Simulation summary

[HSE06//r2SCAN+rVV10] initially bare InP(110), after adsorbing 1.4 Cl per nm², reaction Cl(g) → Cl(surface), 1.47 nm² cell (remark: r2SCAN+rVV10 missed its lab check on metals): mean energy of reaction for building up this coverage from zero = -2.79 eV
[RPBE+D4] O at the coherent interface of Cu(111) with two sheets of h-BN, one solute atom per 0.66 nm², matched at 1:1 surface cells, rotated by 0°, BN strained by 0.7% and 0.7% (remark: not checked against measurements; an idealized interface, with no sites tried inside the BN): segregation energy from interstitial solution in bulk copper to the energetically most favourable site (negative if bound) = -2.40 eV
[transition-state theory on rev-vdW-DF2//r2SCAN+rVV10] Si(001)-2x1:H containing one C atom in the subsurface position right below the reaction site, reaction H* + H* → H2(g) (recombinative desorption) at neighbouring atoms of two dimers in one row (Si-H and Si-H), slab model with a 2.36 nm² lateral cell (remark: r2SCAN+rVV10 missed its lab check on barriers): common logarithm of the reaction rate constant over the barrier (s⁻¹) at T = 400 °C = -4.2, common logarithm of the reaction rate constant over the barrier (s⁻¹) at T = 600 °C = -0.2, common logarithm of the reaction rate constant over the barrier (s⁻¹) at T = 800 °C = 2.4, common logarithm of the reaction rate constant over the barrier (s⁻¹) at T = 1000 °C = 4.2
[one-shot HSE06 on r2SCAN+rVV10 orbitals and geometries] a free-standing (011) film of 8 cation layers cut from polar orthorhombic (Pca21) HfO2, polar axis c, with 3 × (O replaced by NH) on each face per 37 Å² cell (remark: not checked against measurements; includes the effect of the field from its faces' net charge; rough, as the bare film leaves this phase): reaction energy relative to the bare film per O replaced by NH, with NH3 consumed and H2O released (negative if favorable) = 1.221 eV
[RPBE//r2SCAN+rVV10] otherwise H-covered Ge(110), reaction SiH3* + H* → SiH2* + H2(g) (elimination from an adsorbed fragment; the group's H leaves with the other site's H) at two bonded surface atoms (Ge-SiH3 and Ge-H), 1.36 nm² cell (remark: not checked against measurements): E_rxn to the isolated products, best site sampled = 1.32 eV
[PBE0-D3(BJ)//ωB97X-D3(BJ)] gas-phase dissociative ionization e⁻ + AlMe(vinyl) → AlMe⁺ + C2H3 + 2 e⁻ (remark: not checked against measurements): 0 K thermochemical limit for the reaction = 9.96 eV
[DFT-r2SCAN] an interstitial O2 molecule in amorphous InGaZnO4 of low density (4.75 g/cm³), charge -2, as a peroxide ion, with O bonded to In at 2.11 Å, and O bonded to Zn at 1.89 Å, Ga at 2.09 Å (remark: a learned potential made the glass; in a larger cell the conduction band may take its electrons): d_O–O = 1.479 Å, highest local vibrational mode frequency of the defect (harmonic, frozen host) = 875 1/cm, ⟨q_Bader⟩ of those O atoms = -0.66 e
[DFT-HSE06] β-silicon nitride, Rh_Si, spin-polarized, total moment 0 μB at charge state +1 and 1 μB at charge state 0 (remark: such values missed their lab check): spectral width of the emission at T = 0 K (e⁻ capture, initial q = +1) = 0.53 eV
[r2SCAN + transition-state theory] oxygen vacancy (V_O) in amorphous indium gallium zinc oxide with In:Ga:Zn = 3:1:2, independent structural model 3 with 168 atoms (remark: a learned potential made the glass; not checked against measurements; corrected for the glass's own relaxation): log10 of the defect diffusivity in cm²/s, charge +2, 100 °C = -18.8, log10 of the defect diffusivity in cm²/s, charge +2, 200 °C = -15.1, log10 of the defect diffusivity in cm²/s, charge +2, 300 °C = -12.7, log10 of the defect diffusivity in cm²/s, charge +2, 400 °C = -11.1
[ωB97M-V//ωB97X-D3(BJ)] gas-phase dissociation ZrCl3(OSiH3)⁺ → ZrCl3 + SiH3O⁺ (rearranged) (remark: not checked against measurements): dissociation energy at 0 K = 0.91 eV
[harmonic transition-state theory on RPBE//rev-vdW-DF2] O2* dissociation to 2 O* on Cp/Rh(111) at 1.3 Cp/nm², slab area 1.57 × 10⁻¹⁴ cm² per cell (remark: any barrier to entering the layer is left out): log10(reaction probability per collision from the gas) at 300 °C, site blocking by the layer ignored = 0.0
[HISS] nitrogen substituting for oxygen in amorphous indium gallium zinc oxide (In:Ga:Zn = 2:2:1), at an O site with original In–O bond lengths of 2.04, 2.06 and 2.07 Å (remark: a learned potential made the glass; not checked against measurements, and a related check on crystals missed; a single hole may be bound too weakly; one site in one model): (+/0) thermodynamic transition level below the conduction band edge = 1.50 eV, (0/−) thermodynamic transition level below the conduction band edge = 1.39 eV, (+/0) thermodynamic transition level above the valence band edge = 1.84 eV, (0/−) thermodynamic transition level above the valence band edge = 1.95 eV
[detailed balance with unit sticking on r2SCAN+rVV10//rev-vdW-DF2] CH4 adsorbed on Ru(0001) (remark: the same calculation in rev-vdW-DF2 missed its lab check on binding energies): log10 of the thermal desorption rate constant k_des in s⁻¹ at 200 °C = 10.8, log10 of the thermal desorption rate constant k_des in s⁻¹ at 300 °C = 10.9, log10 of the thermal desorption rate constant k_des in s⁻¹ at 400 °C = 11.0
[DFT-r2SCAN] wurtzite AlN with silicon substituted on 6.25% of cation sites and a compensating cation-vacancy concentration of 2.08% of cation sites, (0001) thin film under +1% biaxial strain, one quasirandom Al44Si3N48 supercell (remark: not checked against measurements): static dielectric constant in the c-plane, strain-clamped = 8.11, ε∥(0) for E ∥ c at fixed strain = 9.52
[ωB97X-D3(BJ)] gas-phase SiH2Cl2 activation by RhCl(PF3) through oxidative addition to yield Rh(SiH2Cl)Cl2(PF3): entropy of the singlet transition state for step 2 of 2 relative to the separated reactants at 298 K and 1 bar = -191.6 J/(mol K), ZPE correction to the TS enthalpy relative to the isolated reactants (singlet surface, step 2 of 2) = 3.5 kJ mol⁻¹
[PBEsol on HSE06 geometries] SiO2/4H-SiC stack with (0001) and (000-1) interfaces, C vacancy with 3 N in place of 3 Si beside it (charge -3; 3.8 Å into the 4H-SiC from the interface at the Si face (0001) of 4H-SiC; nearest its centre are N at 0.9 Å, C at 2.0 Å and Si at 2.0 Å) in a stack (remark: atoms' shifts narrowly missed their lab check; one small model of the interface; includes a wider rearrangement of the stack; atoms move off their sites): initial-state shift in the 2p binding energy of one silicon atom caused by the defect centered 4.3 Å away = -0.69 eV, initial-state shift in the 1s binding energy of one carbon atom caused by the defect centered 4.7 Å away = -1.06 eV, initial-state shift in the 2p binding energy of one silicon atom caused by the defect centered 4.9 Å away = -0.98 eV, initial-state shift in the 2p binding energy of one silicon atom caused by the defect centered 5.0 Å away = -1.12 eV, initial-state shift in the 1s binding energy of one carbon atom caused by the defect centered 5.0 Å away = -0.73 eV, initial-state shift in the 2p binding energy of one silicon atom caused by the defect centered 5.1 Å away = -0.86 eV
[r2SCAN+rVV10] monoclinic (P21/c) ZrO2 with Y on 3.12% of the cation sites, Sc on 3.12% of the cation sites and compensating vacancies on 1.56% of the O sites, stress-free, one quasi-random Zr30YScO63 cell (remark: not checked against measurements): shortest pseudocubic lattice parameter = 5.145 Å, middle pseudocubic lattice parameter = 5.232 Å, longest pseudocubic lattice constant = 5.296 Å
[rev-vdW-DF2//r2SCAN+rVV10] pyridine adsorbed on bare β-Ga2O3(010), coverage 0.73 × 10¹⁴ cm⁻², molecular state (remark: the surface is metastable, as it has a lower form): adsorption energy E_ads (negative = exothermic) = -1.90 eV
[B2GP-PLYP-D3(BJ)//ωB97X-D3(BJ)] gas-phase electron-impact dissociative ionization C2F3Br + e⁻ → F⁺ + CFBrCF + 2e⁻, parent molecule: bromotrifluoroethylene (remark: this method's mean absolute error is over its lab check's limit): 0 K thermochemical limit for the reaction = 22.72 eV
[RPBE//r2SCAN+rVV10] α-AlF3(01-12) at its fivefold site, reaction Al* + 3 F* + SiBr4(g) → Al vacancy + AlF2Br(g) + SiFBr3(g) at a top Al atom (originally bonded to 5 F), 1.92 nm² cell (remark: r2SCAN+rVV10 missed its lab check on which materials etch): energy of the overall reaction per atom removed = 2.97 eV
[DFT-r2SCAN] titanium nitride (TiN) in Fm-3m, no. 225, neutral V_Ti, chemical potentials bounded by the elemental phases or spontaneous vacancy formation, competing compounds not considered (remark: not checked against measurements): defect formation energy (Ti-rich) = 2.22 eV, defect formation energy (N-rich) = 0.00 eV
[DFT-PBEsol] tetragonal (P42/nmc) ZrO2 with Lu on 6.25% of the cation sites and compensating vacancies on 1.56% of the O sites, clamped to the polar phase's (111) plane at +2% biaxial strain, in its own lowest orientation, one quasi-random Zr30Lu2O63 cell (remark: not checked against measurements; the tetragonal cell is distorted, and is tetragonal only on average): shortest pseudocubic lattice parameter = 5.114 Å, middle pseudocubic lattice parameter = 5.122 Å, longest pseudocubic lattice constant = 5.217 Å
[r2SCAN+rVV10] Cr-substituted m-phase HfO2 (P21/c) with a Cr cation fraction of 12.5% and a compensating O-vacancy fraction of 3.12%, zero pressure, one Hf28Cr4O62 SQS (remark: not checked against measurements): calculated energy band gap (counting any defect levels) = 1.62 eV
[PBEsol ΔSCF on HSE06 geometries] orthorhombic HfO2(100) on amorphous SiO2, mean line of the regular O atoms inside the amorphous SiO2 in a stack (remark: one small model of the interface; includes this model's interface dipole): core-level O 1s binding energy (from the valence band maximum of orthorhombic HfO2, calibrated to one measured line) = 530.27 eV
[LAK on r2SCAN geometries] amorphous Ga-Zn oxide (Ga:Zn = 2:1), O atom (bonded to 2 Ga and 1 Zn; to 2 Ga and 2 Zn without the defect; 2.88 Å from the defect) at an O vacancy holding one H (charge +1; as H on metal; the missing O was bonded to 2 Ga and 1 Zn; nearest metals Ga at 1.8 Å, Zn at 2.2 Å, Ga at 2.8 Å, Ga at 3.1 Å and Ga at 3.3 Å) (remark: such values missed their lab check; a learned potential made the glass): ¹⁷O quadrupole coupling constant (C_Q) = 4.00 MHz
[r2SCAN+rVV10] α-cristobalite SiO2(101) with 4.9 single silanols per nm², reaction Ga-O-H* + HfCl4 → Ga-O-HfCl3* + HCl (next cycle's ligand exchange; following O-H* + GaMe3 → O-GaMe2* + CH4 and then O-GaMe2* + H2O → O-GaMe(OH)* + CH4 and then O-GaMe(OH)* + H2O → O-Ga(OH)2* + CH4; the grafted Ga is bonded to one O and one OH of the surface), 1.63 nm² cell: zero-point vibrational contribution to the activation energy out of the adsorbed precursor state = -0.10 eV, zero-point vibrational contribution to the energy of the activated complex, relative to the separated reactants = -0.08 eV, ZPE(adsorbed state before reaction) − ZPE(separated reactants) = 0.02 eV, difference in zero-point energy between the separated products and the separated reactants (products minus reactants) = -0.11 eV
[DFT-r2SCAN] hexagonal lanthanum oxide in P-3m1, no. 164, vanadium substitutional on lanthanum, lowest-energy configuration for each charge state (remark: the supercell may bias an open shell's anisotropy; not checked against measurements): strain derivative of the defect formation energy, dE_f/dε, for biaxial tension in the (001) plane, q = +1, EF at the VBM = 209 meV/%, strain derivative of the defect formation energy for uniaxial stress along [100] (tensile strain positive), charge state +1, EF at the VBM, minimum over defect orientations = 33 meV/%, maximum strain derivative of the defect formation energy over orientations, uniaxial tension along [100], charge state +1, Fermi level at the VBM = 44 meV/%
[scalar-relativistic CCSD(T)] pair of neutral O and Sn atoms in vacuum, zero of energy at infinitely separated atoms, lowest electronic state obtained (remark: not checked against measurements): energy relative to the separated atoms at R = 0.2 Å = 7500.5 eV, energy relative to the separated atoms at R = 0.25 Å = 4631.6 eV, energy relative to the separated atoms at R = 0.3 Å = 3035.5 eV, energy relative to the separated atoms at R = 0.35 Å = 2102.8 eV, energy relative to the separated atoms at R = 0.4 Å = 1517.3 eV, energy relative to the separated atoms at R = 0.45 Å = 1113.0 eV
[r2SCAN+rVV10] B2H6 adsorbed on the clean Ni(111) surface, coverage 1.20 per nm², reacted: split into B2H5 (on Ni) and H (on Ni), 2 B-H bonds opened (remark: this method missed its lab check; other products may be lower): energy of reactive adsorption from the gas phase, negative for exothermic adsorption = -2.70 eV
[ωB97M-V//ωB97X-D3(BJ)] gas-phase dissociative ionization e⁻ + Mn(EtCp) → Mn + EtCp⁺ + 2 e⁻ (remark: not checked against measurements; unsure, as CCSD(T) disagrees; a ground state's spin is unsure): 0 K thermochemical limit for the reaction = 10.01 eV
[DFT-HSE06] wurtzite AlN in P63mc, Zr migration by the vacancy mechanism, path: the lowest for long-range travel, on Al's site, paired with a vacancy of Al, charge -2 (remark: a rival form or path lies close; not checked against measurements): lowest eigenvalue of the saddle-point elastic dipole tensor relative to the orientation-averaged ground state (positive for lattice expansion) = -6.7 eV, intermediate principal component of the activation elastic dipole, saddle point minus orientation-averaged ground state (positive if it expands the crystal) = -0.3 eV, maximum eigenvalue of the elastic dipole difference P_saddle − ⟨Pgs⟩, with ⟨ ⟩ the average over orientations (positive = expansive) = 16.1 eV
[DD-RSH-CAM] cubic scandium oxide in Ia-3, no. 206, Li_i (remark: a lower state may be missing; the carriers may be the host's own; a further charge may be stable; this method missed its lab check): maximum stable charge state, q_max = 1 e, lowest stable charge state q = 0.00 e